Calculations on Mg<sub>4</sub>Mn<sub>4</sub>Si<sub>3</sub>Ge (I4mm) with HISS (remark: not the ground state) yield a net magnetic moment μ of 1.44 Bohr magnetons per atom.
Calculations on the hafnium gallium nitride Hf<sub>2</sub>GaN (R3m) (at 2.5 GPa) with DFT-HSE06 yield a volume of 15.3 A^3/atom.
Calculations on HfZrCSb (P6<sub>3</sub>mc) with DFT-r2SCAN yield an electronic DOS in a window of about ±0.2 eV centered on the Fermi energy of 0.471 states/eV per atom.
With r2SCAN+rVV10, we obtain for ZnGeS₂ (P3m1) a hole effective mass (harmonic mean over directions) of 0.752 m0.
Calculations on NiInAs (P4/nmm) with DFT-PBEsol yield a ρλ product along [001] of 12.13 10⁻¹⁶ Ω m².
With DFT-PBEsol, we obtain for Mg<sub>4</sub>S<sub>2</sub>SeTe (Pm) a ⟨ε<sub>∞</sub>⟩ of 4.786 and a directionally averaged long-wavelength refractive index of 2.188.
Calculations on TiNbNi2Zn2 (P-3m1) (+2% uniaxial strain along [1-100]) with DFT-r2SCAN (remark: without LO-TO splitting) yield a highest optical phonon frequency at Γ of 320 cm-1.
Calculations on In<sub>4</sub>Ga<sub>3</sub>P<sub>3</sub>As<sub>4</sub> (R3m) (+3% strain applied along the [0001] axis) with DFT-HSE06 yield a volume of 25.4 A^3/atom.
Calculations on Ta<sub>6</sub>MoW<sub>3</sub> intermetallic (Amm2) with DFT-HSE06 yield a bulk modulus of 240 GPa.
With DFT-r2SCAN, we obtain for zinc monoxide (P6<sub>3</sub>mc) (biaxially strained by -1% in the (11-20) plane) an energy relative to the unstrained structure of 1.367 meV per atom and a mean in-plane normal stress in the tension-positive convention of -1.827 GPa.
Calculations on Cs<sub>2</sub>NbO<sub>3</sub>F (I4mm) with r2SCAN+D3(BJ)-ATM yield an average electron effective mass of 0.48 m0.
Calculations on Sn<sub>5</sub>SSe<sub>3</sub>Te (R3m) (-0.75% strain applied along the [0001] axis) with HISS (remark: doubtful: the k-points may have missed a band edge, or a crossing of bands) yield a calculated band gap of 0.42 eV.
Calculations on aluminium antimonide (P6<sub>3</sub>/mmc) (biaxially strained by +2% in the (0001) plane) with HSEsol yield an electronic DOS in a window of about ±0.2 eV centered on the Fermi energy of 0.269 states/eV per atom, a mean Fermi velocity ⟨v<sub>F</sub>⟩ of 8.770 10⁵ m/s and a mean in-plane normal stress in the tension-positive convention of 1.497 GPa.
With PBEsol+DMFT, we obtain for sodium nickel dioxide (P2<sub>1</sub>/c) a largest local d moment surviving at long times in the paramagnet of 0.997 μ_B, a max. instantaneous d moment of 1.367 μ_B and a quasiparticle mass enhancement of 3.844.
With DFT-PBEsol, we obtain for Pb<sub>2</sub>CaSbBr<sub>2</sub>Cl (P4/mmm) an electronic DOS in a window of about ±0.2 eV centered on the Fermi energy of 0.178 states/eV per atom.
Calculations on In2CdF4 (I4/mmm) (+3.6% biaxial strain in the (001) plane) with optB88-vdW yield a volume of 18.0 A^3/atom.